When a (001)-oriented Mo5GeB2 surface [I4/mcm] is calculated with DFT (r2SCAN) (remark: on the Mo side of (001), with the saddle 0.33 eV below the gas), the dissociative adsorption barrier of gas-phase NH3 (r2SCAN) is 0.00 eV.
We ran DFT (r2SCAN) on the (001) surface of Ta2CN [P4/mmm] (remark: on the TaN side of (001), with the saddle 0.03 eV below the gas) and found that its dissociative adsorption barrier of gas-phase NH3 (r2SCAN) is 0.00 eV.
We ran DFT (r2SCAN) on the (001) surface of ZrTa2N [P4/nmm] (remark: on (001), with the saddle 0.08 eV below the gas) and found that its dissociative adsorption barrier of gas-phase NH3 (r2SCAN) is 0.00 eV.
We ran DFT (r2SCAN) on a (010)-oriented Sc3PS2 surface [Immm] (remark: on (010), N next to Sc, H to P and Sc) and found that its dissociative adsorption barrier of gas-phase NH3 (r2SCAN) is 0.56 eV, its r2SCAN NH3* dissociation barrier is 1.48 eV, its NH3 dissociation TS energy (r2SCAN) is 0.555 eV and its E_ads(dissociated NH3, adjacent fragments, r2SCAN) is 0.45 eV.
We ran DFT (r2SCAN) on the (20-1) surface of La-Co-Sn compound La4Co2Sn5 [C2/m] (remark: on (20−1), with the saddle 0.31 eV below the gas) and found that its dissociative adsorption barrier of gas-phase NH3 (r2SCAN) is 0.00 eV.
When a (100)-oriented inverse perovskite InNd3N surface is calculated with DFT (r2SCAN) (remark: on the Nd2N side of (100), with the saddle 0.14 eV below the gas), the dissociative adsorption barrier of gas-phase NH3 (r2SCAN) is 0.00 eV.
We ran DFT (r2SCAN) on the (100) surface of Sc-Co-Al compound ScCoAl [Amm2] (remark: on the Sc side of (100), with the saddle 0.08 eV below the gas) and found that its dissociative adsorption barrier of gas-phase NH3 (r2SCAN) is 0.00 eV.
When the (001) surface of Y5NiS4 [I4/m] is calculated with DFT (r2SCAN) (remark: on (001), with the saddle 0.35 eV below the gas), the dissociative adsorption barrier of gas-phase NH3 (r2SCAN) is 0.00 eV.
We ran DFT (r2SCAN) on the (130) surface of Hf2ZrAs [Cmcm] (remark: on (130), with the saddle 0.60 eV below the gas) and found that its dissociative adsorption barrier of gas-phase NH3 (r2SCAN) is 0.00 eV.
When the (111) surface of Zr-Zn-Al compound Zr2Zn3Al [Pmm2] is calculated with DFT (r2SCAN) (remark: on the ZnAl side of (111), with the saddle 0.35 eV below the gas), the dissociative adsorption barrier of gas-phase NH3 (r2SCAN) is 0.00 eV.
When the (100) surface of Ba-In compound BaIn4 [I4/mmm] is calculated with DFT (r2SCAN) (remark: on (100), N next to Ba, H to Ba and In), the dissociative adsorption barrier of gas-phase NH3 (r2SCAN) is 0.76 eV, the r2SCAN NH3* dissociation barrier is 1.46 eV and the NH3 dissociation TS energy (r2SCAN) is 0.759 eV.
When a (130)-oriented Sc7SbS5 surface [Cmcm] is calculated with DFT (r2SCAN) (remark: on (130), with the saddle 0.47 eV below the gas), the dissociative adsorption barrier of gas-phase NH3 (r2SCAN) is 0.00 eV.